{"compound": "InGa6P4Sb3", "space_group": "Cm", "system": "+1% uniaxial strain along [010]", "method": "DFT-r2SCAN", "distance from P to its farthest first-shell neighbor [angstrom]": 2.566, "mean strain normal to the load axis [%]": -0.212}
{"compound": "MoS7TeW3", "space_group": "P3m1, #156", "method": "r2SCAN+D3(BJ)", "atomic volume [Å3/atom]": 18.8}
{"compound": "Cd3GaSn4Sr2", "space_group": "P-4m2, #115", "method": "PET-MAD-S 1.6 (machine-learned potential)", "atomic volume [Å3/atom]": 28.1}
{"compound": "Cd4Se5Sn", "space_group": "I-4, #82", "method": "DFT (LDA)", "remark": "doubtful", "harmonic average of the effective mass of holes over crystal directions [m_e]": 4.978}
{"compound": "CoFeNiV", "space_group": "Pmmm, #47", "method": "DFT-PBEsol", "remark": "doubtful", "Debye temperature from elastic constants [K]": 588.0}
{"compound": "CeCu2Si2", "space_group": "I4/mmm, #139", "method": "MACE-MPA-0 (machine-learned potential)", "lowest optical phonon frequency at Γ (imaginary shown as negative) [cm⁻¹]": 78.34}
{"compound": "CaLaFe4Ge4", "space_group": "P4/mmm", "method": "SevenNet-0 (machine-learned potential)", "E_form [eV per atom]": -0.45}
{"compound": "In6Al2O", "space_group": "Fm-3m", "method": "DFT-r2SCAN", "remark": "without LO-TO splitting", "highest Γ-point phonon frequency [cm⁻¹]": 195}
{"compound": "LiNa3S4", "space_group": "Amm2, #38", "method": "DFT-PBEsol", "E_form [eV per atom]": -0.78}
{"compound": "Co4MnPd", "space_group": "Cm, #8", "method": "DFT-PBEsol", "remark": "doubtful", "near-Fermi-level density of states (DOS, window half-width ≈ 0.2 eV) [states/eV per atom]": 1.329, "spin polarisation of the electronic states near the Fermi level [%]": -29.99, "maximum local spin moment [μB]": 1.771}
{"compound": "TiPtSi2", "space_group": "Pmmm", "system": "-1% uniaxial strain along [010]", "method": "DFT-PBEsol", "near-Fermi-level density of states (DOS, window half-width ≈ 0.2 eV) [states/eV per atom]": 0.544, "mean Fermi speed [10⁵ m/s]": 4.546, "strain energy [meV per atom]": 0.241, "uniaxial normal stress (compression negative) [GPa]": -0.360}
{"compound": "Rh21NiPt2", "space_group": "Immm", "method": "DFT-PBEsol", "magnetization M [Bohr magnetons per atom]": 0.04}
{"compound": "Au5Zn3", "space_group": "P4/mmm", "system": "at 10 GPa", "method": "HISS", "near-Fermi-level density of states (DOS, window half-width ≈ 0.2 eV) [states/eV per atom]": 0.171}
{"compound": "Ga2HfRu", "space_group": "Cmcm, #63", "method": "GAM", "near-Fermi-level density of states (DOS, window half-width ≈ 0.2 eV) [states/eV per atom]": 0.719}
{"compound": "Au4Cu4Ru", "space_group": "I4/mmm, #139", "method": "SevenNet-l3i5 (machine-learned potential)", "remark": "doubtful: it relaxed to a cell whose proportions differ from the given one's by over 8%; without LO-TO splitting", "highest Γ-point phonon frequency [cm⁻¹]": 159}
{"compound": "NiPtW2", "space_group": "Pmmm, #47", "method": "r2SCAN-L", "E_form [eV per atom]": -0.02}
{"compound": "Al2Se5", "space_group": "C2/m, #12", "system": "at p = 1.5 GPa", "method": "r2SCAN+rVV10", "effective mass of electrons [m_e]": 0.27}
{"compound": "Hf2CN4", "space_group": "P-3m1", "method": "DFT-PBEsol", "harmonic average of the effective mass of holes over crystal directions [m_e]": 1.346, "arithmetic mean of the Voigt and Reuss shear moduli [GPa]": 33.26, "Hill-averaged Young's modulus [GPa]": 94.04, "elastic tensor component C11 [GPa]": 239.2, "elastic tensor component C12 [GPa]": 168.7}
{"compound": "Cu2Pt3", "space_group": "R-3m, #166", "method": "DFT-r2SCAN", "atomic volume [Å3/atom]": 14.0}
{"compound": "La3Ni2Sn7", "space_group": "Cmmm, #65", "system": "-2.4% [010] uniaxial strain", "method": "optPBE-vdW", "near-Fermi-level density of states (DOS, window half-width ≈ 0.4 eV) [states/eV per atom]": 0.458}
{"compound": "SSe3Zr2", "space_group": "P-1, #2", "method": "vdW-DF2", "remark": "doubtful: it includes the strain energy of another functional's geometry", "E_form [eV per atom]": -1.52}
{"compound": "CaMn2P2", "space_group": "I4/mmm", "system": "spins alternating (001) planes", "method": "DFT-r2SCAN", "remark": "doubtful: it includes the strain energy of another functional's geometry", "energy difference ΔE with respect to the ferromagnetically initialised state [meV per Mn atom]": 6.09}
{"compound": "Fe2Ni5Pd5", "space_group": "Pmm2, #25", "system": "Pmm2 ordering, 67% unlike pairs", "method": "DFT-r2SCAN", "atomic volume [Å3/atom]": 12.8}
{"compound": "AgAuCs2Te2", "space_group": "P-6m2, #187", "method": "DFT-PBEsol", "lowest optical phonon frequency at Γ (imaginary shown as negative) [cm⁻¹]": 31.05}
{"compound": "CuMgP", "space_group": "P4/nmm, #129", "method": "DFT-HSE06", "Debye temperature from elastic constants [K]": 453.4}
{"compound": "GeSi7", "space_group": "R-3m", "method": "vdW-DF3-opt2", "theoretical energy gap [eV]": 0.00}
{"compound": "AuCo7", "space_group": "Fm-3m, #225", "method": "BEEF-vdW", "E_form [eV per atom]": 0.15}
{"compound": "Cu2FrLiNa2P2", "space_group": "C2/m, #12", "method": "DFT-PBEsol", "theoretical Eg (direct) [eV]": 0.587}
{"compound": "Ba5S6Sn", "space_group": "C2/m, #12", "system": "biaxial ε∥ = +3%, (100) plane", "method": "DFT-PBEsol", "strain energy [meV per atom]": 11.03, "avg. in-plane stress (+ = tension) [GPa]": 1.937}
{"compound": "IrLaPdSb2", "space_group": "P4/nmm, #129", "method": "vdW-DF2", "near-Fermi-level density of states (DOS, window half-width ≈ 0.2 eV) [states/eV per atom]": 0.441}
{"compound": "F6Mn2Pb", "space_group": "P-31m, #162", "method": "mBJ", "maximum local spin moment [μB]": 4.637}
{"compound": "Pt2Si3", "space_group": "P-3m1, #164", "method": "DFT-PBEsol", "D_calc [g/cm3]": 9.973, "average nearest-neighbour interatomic distance [angstrom]": 2.469, "cell length a [angstrom]": 3.969, "c-axis lattice parameter [angstrom]": 5.792, "average distance from the Si site to its first coordination shell [angstrom]": 2.761}